With r2SCAN with semicore states, we obtain for an In atom (bonded to 5 O at 2.06 to 2.15 Å) in amorphous In-Ga-Zn-O (In:Ga:Zn = 2:2:1) (defect-free, quenched sample 5) (remark: such values missed their lab check, which had only other elements; a learned potential made the glass) a ¹¹⁵In NQCC (C_Q) of 187 MHz.
With HSE06 on r2SCAN geometries, we obtain for an In atom (bonded to 6 O at 2.08 to 2.26 Å) in low-density a-InGaZnO4 (ρ = 5.24 g/cm³) (defect-free, quenched sample 6) (remark: such values missed their lab check, which had only other elements; a learned potential made the glass) a ¹¹⁵In NQCC (C_Q) of -219 MHz.
With LAK on r2SCAN geometries, we obtain for an In atom (bonded to 6 O at 2.07 to 2.40 Å) in amorphous In-Ga-Zn-O (In:Ga:Zn = 2:1:1) (defect-free, quenched sample 7) (remark: such values missed their lab check, which had only other elements; a learned potential made the glass) a ¹¹⁵In NQCC (C_Q) of -216 MHz.
With r2SCAN with semicore states, we obtain for an In atom (bonded to 6 O at 2.03 to 2.37 Å) in amorphous In-Ga-Zn-O (In:Ga:Zn = 4:2:3) (defect-free, quenched sample 1) (remark: such values missed their lab check, which had only other elements; a learned potential made the glass) a ¹¹⁵In NQCC (C_Q) of -316 MHz.
With LAK on r2SCAN geometries, we obtain for an In atom (bonded to 5 O; 2.59 Å from the defect) at interstitial H (charge +1; as a hydroxyl; nearest metals In at 2.6 Å, In at 2.6 Å, In at 2.8 Å, In at 2.9 Å and In at 3.1 Å) in amorphous In-Ga-Zn-O (In:Ga:Zn = 3:1:1) (remark: such values missed their lab check, which had only other elements; a learned potential made the glass) a ¹¹⁵In NQCC (C_Q) of -178 MHz.
With HSE06 on r2SCAN geometries, we obtain for an In atom (bonded to 6 O; 2.63 Å from the defect) at interstitial H (charge -1; as a hydroxyl; nearest metals Ga at 2.5 Å, In at 2.6 Å, In at 2.7 Å, Ga at 2.8 Å and In at 3.1 Å) in amorphous In-Ga-Zn-O (In:Ga:Zn = 4:1:1) (remark: such values missed their lab check, which had only other elements; a learned potential made the glass; metals trap two of the electrons, and in HSE06 such forms are almost never as stable as charge +1; includes a lasting rearrangement of the glass) a ¹¹⁵In NQCC (C_Q) of 143 MHz.
Calculations on an In atom (bonded to 5 O at 2.06 to 2.30 Å) in a-InGaO (In:Ga = 1:1) (defect-free, quenched sample 2) with LAK on r2SCAN geometries (remark: such values missed their lab check, which had only other elements; a learned potential made the glass) yield a ¹¹⁵In NQCC (C_Q) of -305 MHz.
Calculations on an In atom (bonded to 5 O and 1 H; to 6 O without the defect; 2.05 Å from the defect) at interstitial H (charge -1; as H on metal; nearest metals In at 1.8 Å, In at 2.0 Å, Ga at 3.3 Å, Ga at 3.4 Å and Ga at 3.5 Å) in a-InGaO (In:Ga = 3:1) with LAK on r2SCAN geometries (remark: such values missed their lab check, which had only other elements; a learned potential made the glass; usually not the lowest form at this charge; includes a lasting rearrangement of the glass) yield a ¹¹⁵In NQCC (C_Q) of -131 MHz.